Ti₃Au₃Zn₃Al₂Ga (P1̄, No. 2) / HSE06 / volume 16 Å³/atom
NaLiBeGeSe₄ (I4̄, No. 82), -0.5% [001] uniaxial strain / PBEsol / volume 23 Å³/atom
BaSrTl₂I₆ (R3, No. 146), +4.5% [0001] uniaxial strain / PET-MAD-S 1.6+D3(BJ) (machine-learned potential) / volume 49 Å³/atom
Hf₃RuRh₂ (P4/mmm, No. 123), under 12 GPa pressure / r²SCAN / volume 16 Å³/atom